First-principles data

1. Sc5PtIn4 in P4/mmm: PET-OMat-S (machine-learned potential) bulk modulus 73 GPa
2. RbCuTe3 in C2/c: DFT-PBEsol bulk modulus 27 GPa
3. MgHfPd2 in Cmmm: DFT-PBEsol bulk modulus 103 GPa
4. Ag2AuGaF6 in C2/m: SevenNet-l3i5 (machine-learned potential) bulk modulus 42 GPa
5. Cs4K4TeSe3 in I4mm: PET-OMat-S (machine-learned potential) bulk modulus 13 GPa
6. Ti4Ag4Cu4AlGa3 in P-43m: PET-OMAD-S (machine-learned potential) bulk modulus 125 GPa
7. Nb2Sn3 in Cmce: PET-OMat-S (machine-learned potential) bulk modulus 106 GPa
8. MgRhCuSn in F-43m: DFT-PBEsol bulk modulus 129 GPa
9. InGaS3 in Cc: PET-OMat-S+D3(BJ) (machine-learned potential) bulk modulus 31 GPa
10. W3Ta3Al2 in Pmm2: PET-OMAD-S (machine-learned potential) bulk modulus 206 GPa
11. LaSc2Al3 in P4/mmm: MACE-MPA-0 (machine-learned potential) bulk modulus 67 GPa
12. D022-TiNi3: MACE-MPA-0 (machine-learned potential) bulk modulus 180 GPa
13. YHfPt4Ga2 in P-6m2: PET-OMat-S (machine-learned potential) bulk modulus 147 GPa
14. Ba3Sr3ZrO8 in C2/m: SevenNet-l3i5 (machine-learned potential) bulk modulus 77 GPa
15. Ag3Cu7 in P4mm: MACE-MPA-0 (machine-learned potential) bulk modulus 110 GPa
16. ZrTa4Nb3N8 in P3m1: DFT-HSE06 bulk modulus 350 GPa
17. SrAu2P in I-4m2: DFT-r2SCAN bulk modulus 80 GPa
18. NbW2B6 in R-3m: PET-OMAD-S (machine-learned potential) bulk modulus 284 GPa
19. BaZrP2 in C2/m: DFT-PBEsol bulk modulus 77 GPa
20. SnGeSiO6 in P312: MACE-MPA-0 (machine-learned potential) bulk modulus 212 GPa
21. Ti5NbAl2C4 in P-3m1: DFT-PBEsol bulk modulus 171 GPa
22. Cs2InCl5 in I4mm: DFT-PBEsol bulk modulus 11 GPa
23. CaZn2GaSi in I-4m2: PET-OMat-S (machine-learned potential) bulk modulus 55 GPa
24. Sr2Al3 in Cmcm: PET-OMAD-S (machine-learned potential) bulk modulus 31 GPa
25. Au12In3Sb in Fmm2: PET-OMat-S (machine-learned potential) bulk modulus 108 GPa
26. Fr4K2I5Cl in P-3m1: DFT-PBEsol bulk modulus 11 GPa
27. YScAg4 in P4/mmm: PET-OMAD-S (machine-learned potential) bulk modulus 90 GPa
28. Ba4Mg4Bi2SbAsH4 in Pm: PET-OMAD-S (machine-learned potential) bulk modulus 30 GPa
29. Pt2AuZn3 in P4/mmm: PET-OMat-S (machine-learned potential) bulk modulus 144 GPa
30. SrAl2Ge2O8 in P-3: DFT-PBEsol bulk modulus 89 GPa
31. HgZn4Te5 in Imm2: MACE-MPA-0+D3(BJ) (machine-learned potential) bulk modulus 50 GPa
32. CsRb2K2LiBi2 in R-3m: rev-vdW-DF2 bulk modulus 11 GPa